First-principles data

amorphous SiO2 surface carrying 4.1 × 10¹⁴ OH/cm², band of the antisymmetric C-H stretch of CH3 bonded to N (mixed with the symmetric C-H stretch of CH3 bonded to C; 7 modes per cell) at the reacting site after the step O-H* + Hf(NEtMe)4 → O-Hf(NEtMe)3* + HNEtMe, 1.5 nm² surface cell by r2SCAN+rVV10 (remark: such values missed their lab check in r2SCAN+rVV10; one small patch, and a learned potential made the glass; the product may have lower forms) → intensity-weighted harmonic frequency ΣI_iω_i/ΣI_i 3012 cm^-1, anharmonic wavenumber estimated from a Morse potential 2881 cm^-1, harmonic frequency ω of the deuterated analog (D for H) 2222 cm^-1
decomposition of adsorbed SiH4 to adsorbed SiH3 and adsorbed H on silicon-terminated C54 TiSi2(111) with 7.3 preadsorbed chlorine atoms per square nanometer, supercell area of 1.36 nm² by optB88-vdW//rev-vdW-DF2 (remark: the same calculation in rev-vdW-DF2 missed its lab check on clean surfaces' barriers; the surface itself rearranges; the layer rearranges into a lower form than its reference; an adsorbed state may be short-lived; the layer has a lower arrangement that the search missed; counts from the reactant's rearranged layer; the top may be too high, as its layer is in a higher form than the reactant's; may include a further rebuilding of the surface) → Ea of the reverse step, with the products adsorbed apart as the reference 1.23 eV
monoclinic hafnia, In hopping between interstitial positions, path: the lowest for long-range travel within one plane, charge +3 by DFT-HSE06 (remark: a rival form or path lies close; not checked against measurements) → activation volume for migration (positive when the barrier increases with pressure) 9.2 Å3, ∂Em/∂ε_biax in the (001) plane, tensile strain positive -8 meV/%, dE_m/dε (uniaxial stress ∥ [100], tensile ε > 0) -54 meV/%
cleavage of the HfCl2(NH2)–Cl bond in gas-phase HfCl3(NH2) by r2SCAN-D4//ωB97X-D3(BJ) (remark: not checked against measurements) → bond dissociation energy D_0 5.27 eV
W (110), bare, tetraisopropoxohafnium adsorbed on a full inhibitor layer of (dimethylamino)trimethylsilane (bound by SiMe3(NMe2) → SiC5H14N* + ½ H2; 2.0 per nm²), less one molecule per cell,, surface cell area 1.48 nm² by transition-state theory on r2SCAN+rVV10 (remark: not checked against measurements; with estimated vibrations) → Arrhenius E_des for intact molecular desorption at 250 °C 1.11 eV, log10 of the pre-exponential factor for molecular desorption in s⁻¹ at 250 °C 19.9, base-10 logarithm of the rate constant for desorption of the intact molecule in s⁻¹ at 150 °C 6.6, base-10 logarithm of the rate constant for desorption of the intact molecule in s⁻¹ at 250 °C 9.2, base-10 logarithm of the rate constant for desorption of the intact molecule in s⁻¹ at 350 °C 10.9
bulk solid phase of ZrO2 in P21/c, etch reaction ZrO2(s) + 4 Hhfac(g) → Zr(hfac)4(g) + 2 H2O(g) by ωB97M-V//r2SCAN+rVV10 (remark: only r2SCAN+rVV10 has a lab check's verdict) → ΔE_rxn per atom removed (overall reaction) -0.75 eV
AsH3 on clean Ge(100)-p(2×2) with buckled dimers, coverage 0.78 per nm², reacted: split into AsH2 (on Ge) and H (on Ge), 1 As-H bond opened by rev-vdW-DF2//r2SCAN+rVV10 (remark: the same calculation in r2SCAN+rVV10 missed its lab check; other products may be lower) → ΔE_ads, reactive, from the gas phase (exothermic < 0) -1.22 eV
CO surface species on a NbSi2(10-12) slab with silicon termination by optB88-vdW//rev-vdW-DF2 (remark: the same calculation in rev-vdW-DF2 missed its lab check on binding energies) → free energy of adsorption with harmonic vibrational contributions at 200 °C and 10 Pa -0.23 eV, free energy of adsorption with harmonic vibrational contributions at 300 °C and 10 Pa 0.00 eV, free energy of adsorption with harmonic vibrational contributions at 400 °C and 10 Pa 0.22 eV
an α-In2Se3-type monolayer of In2S3, at +2% biaxial strain, relaxed from a polar start, fourfold metal below and sixfold above by DFT (LDA) (remark: not checked against measurements) → in-plane lattice constant 3.902 angstrom, thickness between the outermost atomic planes 6.21 angstrom, height of the middle anion above the metals' mean 0.405 Å, vertical electric polarisation P_2D (upwards taken as positive) -13.29 pC/m, electrostatic potential difference (top vacuum minus bottom vacuum) -1.501 V, mean in-plane 2D stress (positive if tensile) 2.15 N/m
zinc-blende InP in F-43m, Be on In's site next to interstitial H, charge 0, C3v symmetry, local vibrational mode: the highest of 7 found about its light atoms, mainly a stretch of P-H by DFT-r2SCAN (remark: further local modes may be missing) → deuterium isotopic shift Δν in the harmonic approximation (D substituted for the defect H) -656.4 cm^-1, ν(H)/ν(D) (harmonic, H → D at the defect) 1.393
initial complex formed between RhCl(CO)2 and HI in the gas phase before the oxidative-addition step that yields RhHClI(CO)2, total electron spin 0 by PW6B95-D3(BJ)//ωB97X-D3(BJ) (remark: not checked against measurements) → H(298 K) − ΣH(free reactants, 298 K) -74.6 kJ/mol
wurtzite ZnO alloyed with Cd at 33.3% of the cation sites, zero external stress, single Zn32Cd16O48 SQS cell, concerted ferroelectric switching via layered hexagonal geometry by DFT-PBEsol (remark: the same calculation in r2SCAN+rVV10 missed its lab check; real films switch at far lower fields) → ideal coercive field from the steepest point of the switching energy profile, forward 15.7 MV/cm, intrinsic coercive field from the maximum slope of the switching path, backward 15.8 MV/cm